When thermal ALD of platinum films on the Pt(111) substrate by sequential exposures to [Pt(acac)2] and CH3OH (doses: 10 Pa for 2 s then 100 Pa for 10 s, with 5 s purges, acac: acetylacetonate) is calculated with a mean-field microkinetic model on RPBE//rev-vdW-DF2 (worse than guessing on published processes) (remark: this model missed its lab check; the model has no sink for the precursor's carbon, so any that stays limits growth; no growth of Pt; that may be false, as this functional puts deposition too far uphill), the net number of Pt atoms deposited per unit area per cycle at 100 °C is 0.00 atoms/nm², the net number of Pt atoms deposited per unit area per cycle at 200 °C is 0.00 atoms/nm², the net number of Pt atoms deposited per unit area per cycle at 300 °C is 0.00 atoms/nm² and the net number of Pt atoms deposited per unit area per cycle at 400 °C is 0.00 atoms/nm².